Compound & Space group & System & Theory & Remark & Result \\
\hline
CuRuBC & Amm2 & constrained to the CoCuBC lattice & DFT-PBEsol & - & density of states N(E) averaged over approximately E$_F$ ± 0.2 eV 0.361 states/eV per atom; ⟨v$_F$⟩ 3.942 10⁵ m/s \\
Sn$_5$CuO$_6$ & - & sheet & DFT-PBEsol & - & mean nearest-neighbour distance 2.104 Å; out-of-plane distance between the outermost atoms 2.534 Å; a-axis length 3.924 Å; unit-cell parameter b 10.87 Å; average distance from the Cu site to its 4 nearest neighbors 1.926 Å \\
CoCu2Al & P4/mmm & on the lattice of RuCu2Al & DFT-PBE & - & net magnetic moment μ 0.35 Bohr magnetons per atom \\
Al$_2$Ti$_4$CO & P$\bar{3}$m1 & - & DFT-PBEsol & - & V/N 13.2 Å^3/atom \\
Ga$_8$NiSc$_2$ & P4/mmm & - & DFT-PBE & - & V/N 16.9 Å^3/atom \\
Al$_9$WTaTi & Fmm2 & - & DFT-PBE & - & E$_f$ -0.30 eV per atom \\
low quartz (SiO$_2$) & - & - & RPBE+D3 & doubtful & hole conductivity effective mass (directional harmonic mean) 3.341 m_e \\
MnTiSr$_2$S$_6$ & Fm$\bar{3}$m & - & DFT (LDA) & - & net magnetic moment μ 0.28 Bohr magnetons per atom \\
zinc-blende FeN & - & - & DFT-r2SCAN & - & density of states N(E) averaged over approximately E$_F$ ± 0.2 eV 0.548 states/eV per atom; ⟨v$_F$⟩ 4.082 10⁵ m/s \\
Mo$_2$Nb$_2$Se$_5$S & Pm & under biaxial strain of +2.4% in the (001) plane & DFT-PBE & doubtful: the average over energy may be far from the value at the Fermi level itself, and can even change the other way & density of states N(E) averaged over approximately E$_F$ ± 0.2 eV 0.420 states/eV per atom \\
SnSi$_5$C$_6$ & Cm & under biaxial strain of -3% in the (001) plane & HSE06@PBE & - & theoretical energy gap 2.10 eV \\
ZrSSe & P3m1 & under uniaxial strain of +2.4% in the [11$\bar{2}$0] direction, other dimensions fixed & GFN1-xTB (tight binding) & doubtful: it relaxed to a cell whose proportions differ from the given one's by over 8%; without LO-TO splitting & top zone-centre optical mode 240 cm-1 \\
lithium aluminum bromide LiAlBr4 & - & two-dimensional (2D) nanosheet, at the lattice parameters of LiAlCl4 & DFT-HSE06 & - & ionization potential (IP) 7.18 eV \\
Li$_4$ClI$_3$ & P3m1 & - & r2SCAN+rVV10 & - & hole conductivity effective mass (directional harmonic mean) 1.125 m_e \\
ZnMgO$_2$ & Cm & - & DFT-PBE & - & a-axis length 21.65 Å; unit-cell parameter b 3.302 Å; unit-cell parameter c 5.695 Å; density 4.114 g/cm3; mean nearest-neighbour distance 1.991 Å; conventional unit cell angle β 105.1 ° \\
GaInCu$_2$O$_4$ & P2/m & - & r2SCAN+D4 & - & G$_H$ 49.35 GPa; VRH-averaged elastic modulus E 134.0 GPa; Poisson's ratio ν$_H$ in the Hill approximation 0.358; isotropic aggregate V$_P$ 5.906 km s⁻¹; shear sound speed (polycrystalline) 2.781 km s⁻¹ \\